DFT results

[transition-state theory on PBEsol with r²SCAN+rVV10's prefactor] a single Al adatom on Ru(0001) under 1.5% of biaxial compression (remark: not checked against measurements; only a scale, as the barrier is under 3 kT): site-to-site jump frequency per path along the easiest direction at 400 °C = 2.6e+11 s⁻¹